First-principles data

- gas-phase reaction SiF3(NHiPr) → SiHF3 + HN=CMe2: transition-state theory on PBE0-D3(BJ) (remark: not checked against measurements) log10 of the high-pressure rate constant in s⁻¹ (200 °C) -18.4, log10 of the high-pressure rate constant in s⁻¹ (300 °C) -13.0, log10 of the high-pressure rate constant in s⁻¹ (400 °C) -9.1
- I in place of one Si atom 5.1 Å below the Si-terminated C49-TiSi2(021) surface, axes a < c < b: rev-vdW-DF2 (remark: the real surface would probably be partly covered by its own adatoms) height of I above the clean surface's top atoms -5.00 Å, displacement of I from the lattice site 0.09 Å, distance from I to the nearest Ti 2.68 Å, distance from I to the nearest Si 2.75 Å, Bader charge of I -0.56 e, largest displacement of a host atom 0.33 Å
- amorphous InGaZnO4 cooled from the melt at 270 K/ps, O atom (bonded to 1 In, 1 Ga and 2 Zn; 3.45 Å from the defect) at an O vacancy holding one H (charge -1; as H on metal; the missing O was bonded to 1 In, 1 Ga and 2 Zn; nearest metals Zn at 1.7 Å, Zn at 1.8 Å, Ga at 1.8 Å, In at 2.6 Å and Zn at 3.3 Å): HSE06 on r2SCAN geometries (remark: such values missed their lab check; a learned potential made the glass; it may ionize in a larger cell; metals trap two of the electrons, and in HSE06 such forms are almost never as stable as charge +1; the sign means little, as η is near 1) quadrupole coupling C_Q of ¹⁷O -3.07 MHz
- OH-terminated amorphous Al2O3 (7.2 OH nm⁻²), reaction O-H* + MoCl5 → O-MoCl4* + HCl at a full inhibitor layer of aniline (bound by aniline + OH* → C6H6N* + H2O; 4.5 per nm²), less one molecule per cell,, surface cell area 1.11 nm²: rev-vdW-DF2//r2SCAN+rVV10 (remark: not checked against measurements; a surface atom is drawn up, over an unknown barrier; one patch of a glass that a learned potential made; the slab has a lower form) reaction energy (from the separated reactants to the adsorbed products) 0.83 eV, reaction energy (from the separated reactants to the separated products) 0.63 eV
- Ni2Si (Pnma), Ti on Ni's site, the 4c Ni site whose nearest neighbor is Si at 2.32 Å: RPBE (remark: not checked against measurements) formation energy relative to that of Ti's most stable site (extreme Ni-rich limit, where a native defect costs no energy) 1.17 eV, formation energy relative to that of Ti's most stable site (extreme Si-rich limit, where a native defect costs no energy) 0.00 eV, formation energy relative to that of Ti's most stable site (chemical potentials midway between their two extremes) 0.00 eV
- Sn5Li13 (No. 164), relaxed using the r2SCAN functional: HSE06 ballistic conductance per area (across the (0001) plane) 0.208 ×10¹⁵ S/m², ballistic conductance per area (across the (10-10) plane) 0.332 ×10¹⁵ S/m², ballistic conductance per area (across the (11-20) plane) 0.328 ×10¹⁵ S/m², ballistic conductance per area (across the (10-11) plane) 0.323 ×10¹⁵ S/m²
- hydrolytic scission by liquid water of the silicon–oxygen bond in SiF3-OPO(OH)2 (a cluster representing phosphorus-doped silica glass), 3 additional explicit water molecules, pure water, associative mechanism: ωB97M-V/SMD//B3LYP-D4 (remark: this method missed its lab check; the change with temperature is unreliable) Gibbs energy barrier at 80 °C (largest rise from the reactants or any minimum reached first) 16.2 kJ/mol, log10 of the Eyring rate per bond in s⁻¹ (80 °C, in pure water) 10.5, Gibbs energy barrier at 160 °C (largest rise from the reactants or any minimum reached first) 20.8 kJ/mol, log10 of the Eyring rate per bond in s⁻¹ (160 °C, in pure water) 10.4
- the reaction Mo(N(CH3)2)(NH2)* → Mo(NH2)* + N(CH3)2* on Mo/N-terminated β-Mo2N(001): optB88-vdW//rev-vdW-DF2 (remark: this method puts whole depositions too far uphill) reaction energy (each species adsorbed separately) 1.05 eV